Within r2SCAN+rVV10, the ligand transfer F* + Zn(C2H5)2 → C2H5* + ZnF(C2H5), which hands C2H5 to a top La atom (originally bonded to 9 F) on LaF3(0001) facet (1.33 nm² cell) is found to have a C-La distance in the product between the atoms that were meant to bond of 3.60 Å.